| Crystal | Space group | System | Functional | Remark | Magnetic moment [μB/atom] | experiment |
|---|---|---|---|---|---|---|
| ErNbC2 | R-3m | - | LDA (VWN) | - | 0.69 | - |
| LiGd3GeS7 | P6_3 | - | PBE+U | - | 1.75 | - |
| MnBi2Te4 | - | sheet | PBE | - | 0.71 | - |
| B2 NiMn | Pm-3m | - | PBE | - | 2.20 | - |
| PtNi2 | P-3m1 | - | PBEsol | - | 0.54 | - |
| KMnAs | P4/nmm | on the lattice of KMnSb | PBEsol | - | 0.00 | - |
| NiCu | Pm-3m | - | LDA | - | 0.10 | - |
| Cr2AlBi | P2_1 | +3% biaxial strain in the (001) plane, other dimensions held | LDA | - | 0.50 | - |
| YCoAgB2 | I-4m2 | - | r2SCAN | - | 0.24 | - |
| PdCoGe | P6_3/mmc | - | LDA | not the ground state | 0.13 | - |
| Li2NiAlO4 | C2/m | +3% biaxial strain in the (001) plane | PBEsol | - | 0.12 | - |
| Ag3FeNi2O6 | C2/m | - | r2SCAN | - | 0.58 | - |
| face-centered cubic Co | - | +0.5% uniaxial strain along [111] | PW91 | - | 1.66 | unstrained Co (fcc, Fm-3m): saturation moment per atom 1.75 μB |
| Hf5Co4Ni | P4/mmm | - | LDA | - | 0.00 | - |
| o-LiMnO2 | - | +1.5% biaxial strain in the (010) plane, other dimensions held | LAK | - | 0.00 | - |
| Ni3SO6 | R3 | spins alternating (10-10) planes | PBEsol+U | - | 0.00 | - |
| MoCoSi | F-43m | - | WC | - | 0.17 | - |
| LiCoF4 | I4_1/amd | - | PBE+U | - | 0.67 | - |
| Sc2V3InO9 | P6_3cm | - | r2SCAN | - | 0.00 | - |
| Cu2CoSiS4 | I-42m | at 5 GPa | TPSS | - | 0.00 | - |
| Na2NiV3O10 | Pm | - | PBE+U | - | 0.19 | - |
| Na2MnOF4 | Cmc2_1 | - | PBE+U | - | 0.38 | - |
| Ni3Fe2GeO8 | P63mc | - | PBE+U | - | 0.29 | - |
| Li3Ni3AgO8 | R-3m | - | RPBE | - | 0.19 | - |
| Mn2TaNbO7 | Cmc2_1 | - | r2SCAN | - | 0.00 | - |
| Co2Cu2Al | Imm2 | -1.5% uniaxial strain along [100], other dimensions held | optB88-vdW | - | 0.47 | - |
| B2 CoAl | Pm-3m | on the lattice of CoFe | PW91 | - | 0.00 | - |
| Co5AuSn2 | Amm2 | - | WC | - | 0.59 | - |
| CsKMoF6 | F-43m | +1.6% uniaxial strain along [111] | LDA | - | 0.22 | - |
| Cr2PBr2I | Pmm2 | spins alternating (010) planes | LDA | - | 0.07 | - |
| CoNiTi2O6 | R3 | - | LAK | - | 0.50 | - |
| Cs2VFeF8 | P2/c | - | PBE+U | - | 0.25 | - |